First-principles data

crystal; space group; theory; result
YIn₃N₄; Pm3̄m, no. 221; hybrid DFT (HSE06); computed lowest direct bandgap 0.898 eV
hafnium germanate; I4₁/a, no. 88; r²SCAN+rVV10; "photon energy at which the absorption coefficient reaches 10 μm⁻¹ 5.321 eV; reflectance (589 nm) 12.54 %; real refractive index (589 nm) 2.097; imaginary part of the refractive index at 589 nm 0.000; real refractive index (193 nm) 2.658; imaginary part of the refractive index at 193 nm 0.418"
PtRhNiAl₃; Pmmm, no. 47; DFT (r2SCAN); V/N 13.1 Å³ per atom
SrYCuS₂Se; Cmcm, no. 63; WC; hole eff. mass (directional harmonic avg.) 0.546 m_e